Calculated properties

According to RPBE on rescaled rev-vdW-DF2 geometries, B diffusion into the Si-terminated hexagonal MoSi2(10-11) surface (1.4 B atoms/nm², from the lowest-energy site within 2.15 Å below the surface to the lowest-energy site at a depth of 2.15–4.3 Å) (remark: not checked against measurements; the saddle leads to a state with a displaced host atom; not the effective barrier, as the route passes a lower minimum that would trap the atom) has an energy of the saddle point relative to the starting site (without zero-point energy) of 1.26 eV.
According to RPBE on rescaled rev-vdW-DF2 geometries, P outdiffusion at Ru(10-15) (stepped surface) (1.0 P atoms/nm² coverage, out of the favoured site 2.15 to 4.3 Å below the surface into the favoured surface site) (remark: not checked against measurements; metastable, as a structure with a displaced host atom lies over 1 eV lower; a lower route may have been missed; not the effective barrier, as the route passes a lower minimum that would trap the atom) has an energy of the saddle point relative to the starting site (without zero-point energy) of 0.02 eV.
According to rev-vdW-DF2, inward diffusion of N at the Mo(110) surface (the most weakly bound atom of an adsorbed layer of 10.7 N atoms/nm² (6 per cell), with the others left on the surface, from its most stable site on the surface to that up to 2.15 Å deep) (remark: not checked against measurements; the saddle leads to a state with another adatom moved; not the effective barrier, as the route passes a lower minimum that would trap the atom) has an energy of the saddle point relative to the starting site (without zero-point energy) of 1.22 eV.
At the BEEF-vdW on rescaled rev-vdW-DF2 geometries level, upward diffusion of subsurface nitrogen at the Co/Si-terminated (100) facet of CoSi (adsorbed nitrogen at 5.1 atoms per nm² (4 per cell), only the most loosely bound atom below the surface, moving from its most favorable site between 2.15 and 4.3 Å deep to the most favorable one at most 2.15 Å deep) (remark: not checked against measurements; the saddle leads to a state with another adatom moved; not the effective barrier, as the route passes a lower minimum that would trap the atom) shows an energy of the saddle point relative to the starting site (without zero-point energy) of 0.94 eV.
At the r2SCAN+rVV10 on rescaled rev-vdW-DF2 geometries level, inward diffusion of F at the Al-terminated γ-TiAl(110) surface (indices of the four-atom cell, the most weakly bound atom of an adsorbed layer of 10.2 F atoms/nm² (7 per cell), with the others left on the surface, from its most stable site up to 2.15 Å deep to that 2.15 to 5 Å deep) (remark: not checked against measurements; the slab may have a lower magnetic state; metastable, as a structure with another adatom moved lies lower; a whole plane shifted sideways, so it may depend on the slab's size; not the effective barrier, as the route passes a lower minimum that would trap the atom) shows an energy of the saddle point relative to the starting site (without zero-point energy) of 0.61 eV.
According to BEEF-vdW on rescaled rev-vdW-DF2 geometries, O diffusion into the Si-terminated NbSi2(10-12) surface (adsorbed oxygen at 9.8 atoms per nm² (10 per cell), only the most loosely bound atom below the surface, moving from its most favorable site at most 2.15 Å deep to the most favorable one between 2.15 and 4.3 Å deep) (remark: not checked against measurements; the layer reconstructs the surface, and other reconstructions may be lower; metastable, as a structure with another adatom moved lies lower; not the effective barrier, as the route passes a lower minimum that would trap the atom) has an energy of the saddle point relative to the starting site (without zero-point energy) of 3.33 eV.